Relaxed structures from a DFT study of the reaction N-H* + Al(OiPr)3 → N-Al(OiPr)2* + iPrOH (first ligand exchange) on β-Si3N4(0001) with 6.0 NH2 and 6.0 NH per nm²

They can include metastable forms, forms that only their symmetry keeps from distorting, and reference structures, such as a clean host or a free molecule. Many lattices were held, and may come from another functional. Learned potentials proposed many of the starting structures, and made any amorphous part.

A slab (1 Al, 6 C, 58 H, 69 N, 2 O and 45 Si atoms), relaxed in r2SCAN+rVV10 with the first 60 atoms held:
181
Lattice="13.1581 0 0 -6.5791 11.3953 0 0 0 27.5" pbc="T T F"
H 10.907 0.976 6
H 6.859 1.361 6
H 1.971 1.461 6
H 4.328 4.775 6
H 0.28 5.159 6
H 8.55 5.26 6
H -2.251 8.573 6
H 6.859 8.958 6
H 1.971 9.058 6
H 4.546 1.866 6.36
H -0.657 2.727 6.36
H 9.269 3.005 6.359
H -2.033 5.664 6.36
H 5.922 6.525 6.36
H 2.689 6.803 6.359
H 4.546 9.463 6.36
H -0.657 10.323 6.36
H -3.89 10.602 6.359
N 8.772 0 7.197
Si 10.487 0.212 7.197
Si 7.731 1.379 7.197
Si 1.52 2.207 7.197
N -0.203 2.392 7.197
N 4.609 2.426 7.197
N 8.752 2.779 7.197
N 2.193 3.798 7.197
Si 3.908 4.011 7.197
Si 1.152 5.177 7.197
Si 8.099 6.006 7.197
N -1.97 6.225 7.197
N 6.376 6.191 7.197
N 2.173 6.577 7.197
N -4.386 7.597 7.197
Si -2.672 7.809 7.197
Si 7.731 8.975 7.197
Si 1.52 9.804 7.197
N -0.203 9.989 7.197
N 4.609 10.023 7.197
N -4.406 10.375 7.197
N 4.386 0 8.649
N 10.985 1.02 8.649
N 1.97 1.372 8.649
N 6.783 1.406 8.649
Si 5.059 1.591 8.649
Si -1.152 2.42 8.649
Si 9.251 3.586 8.649
N -2.193 3.799 8.649
N 4.406 4.818 8.649
N 0.203 5.205 8.649
N 8.549 5.171 8.649
Si -1.52 5.389 8.649
Si 5.427 6.218 8.649
Si 2.672 7.384 8.649
N 4.386 7.597 8.649
N -2.173 8.617 8.649
N 1.97 8.969 8.649
N 6.782 9.003 8.649
Si 5.059 9.188 8.649
Si -1.152 10.017 8.649
Si -3.908 11.183 8.649
Si 10.493 0.2 10.101
Si 7.74 1.389 10.1
Si 1.506 2.209 10.1
N -0.218 2.393 10.094
N 4.616 2.414 10.094
N 8.761 2.792 10.094
N 2.193 3.8 10.131
Si 3.914 3.999 10.101
Si 1.159 5.19 10.101
Si 8.086 6.006 10.101
N -1.961 6.211 10.094
N 6.361 6.191 10.094
N 2.182 6.591 10.096
N -4.385 7.597 10.131
Si -2.664 7.796 10.1
Si 7.739 8.987 10.1
Si 1.507 9.804 10.103
N -0.218 9.988 10.092
N 4.617 10.009 10.094
N -4.399 10.389 10.094
N 2.194 11.394 10.126
N 4.385 0.003 11.644
N 10.994 1.001 11.552
N 1.955 1.378 11.553
N 6.795 1.421 11.552
Si 5.077 1.589 11.555
Si -1.16 2.405 11.557
Si 9.247 3.6 11.557
N -2.191 3.796 11.648
N 4.413 4.801 11.555
N 0.216 5.221 11.556
N 8.532 5.174 11.555
Si -1.504 5.383 11.555
Si 5.417 6.206 11.556
Si 2.666 7.399 11.558
N -2.167 8.601 11.553
N 1.949 8.97 11.561
N 6.795 9.016 11.554
Si 5.075 9.183 11.554
Si -1.165 10.009 11.55
Si -3.912 11.201 11.554
N 4.386 7.596 11.651
N -0.153 2.411 12.938
N 4.576 2.452 12.943
N 8.751 2.73 12.941
N -2.021 6.249 12.937
N 6.423 6.219 12.938
N 2.18 6.522 12.948
N -0.161 10.028 12.929
N 4.563 10.051 12.936
N -4.404 10.323 12.936
Si 10.479 0.233 13.018
Si 7.725 1.364 13.014
Si 1.54 2.208 13.017
Si 3.904 4.022 13.018
Si 1.146 5.155 13.017
Si 8.117 6.006 13.017
Si -2.684 7.823 13.012
Si 7.725 8.961 13.014
Si 1.535 9.818 13.02
N 8.775 0.005 13.15
N 2.2 3.797 13.177
N -4.387 7.597 13.18
H 4.155 1.818 13.624
H 9.514 2.667 13.618
H -0.5 3.074 13.633
H -2.454 5.615 13.611
H 2.957 6.438 13.608
H 6.085 6.9 13.619
H 4.183 9.417 13.636
H -3.646 10.278 13.618
H -0.495 10.72 13.604
N 10.89 1.125 14.43
N 6.751 1.263 14.44
N 2.118 1.38 14.42
N 4.338 4.935 14.421
N 0.137 5.076 14.416
N 8.68 5.178 14.426
H 1.779 7.998 14.391
N -2.232 8.729 14.415
N 6.725 8.896 14.427
H -0.554 5.808 14.52
H -1.246 8.942 14.502
N 1.974 8.998 14.476
H 1.799 0.432 14.568
H 11.867 1.31 14.611
H 6.086 2.007 14.605
H 8.381 4.221 14.555
H 5.32 5.135 14.554
H 6.085 9.667 14.565
H 10.391 0.798 15.253
H 7.317 1.075 15.262
H 2.083 1.924 15.272
H 3.906 4.612 15.278
H 0.633 4.915 15.282
H 8.611 5.712 15.283
H -2.614 8.375 15.283
H 7.241 8.695 15.274
Al 1.923 9.635 16.125
H -0.507 7.242 16.328
O 2.408 11.229 16.499
H -0.928 9.724 16.821
H 8.76 2.411 16.995
C -0.313 7.075 17.392
H 11.01 1.272 17.476
H 7.259 1.612 17.504
H 0.418 6.269 17.484
O 1.475 8.683 17.453
C 9.052 0.433 17.794
C 8.313 1.759 17.754
H -1.245 6.756 17.869
C -0.749 9.505 17.883
C 0.228 8.347 18.026
C 10.508 0.609 18.186
H 4.445 11.04 18.187
H -1.718 9.275 18.338
H -0.354 10.407 18.358
H 1.987 11.165 18.526
H 8.368 2.265 18.722
H 0.4 8.161 19.097
H 10.594 1.045 19.185
